Formula & Functional & Al-Br distance in the transition state (breaking bond) [Å] & Magnitude of the transition state's imaginary frequency (rigid slab) [cm-1] & Net Bader charge on the adsorbate in the transition state [e] & Zero-point correction to the forward barrier [eV] \\
\hline
surface reaction Al(CH$_3$)Br_ads → Al(CH$_3$)_ads + Br_ads on single-crystal W(110) & rev-vdW-DF2 & 3.46 & 56 & 0.17 & -0.01 \\